Computed values

HNEt2 adsorbed on bare monoclinic HfO2(-111), coverage 0.76 per nm², intact; r2SCAN+rVV10; shortest bond from adsorbate N to surface Hf 2.36 Å; largest C-N bond length change, adsorbed minus free molecule 0.034 Å; largest C-H bond length change, adsorbed minus free molecule -0.014 Å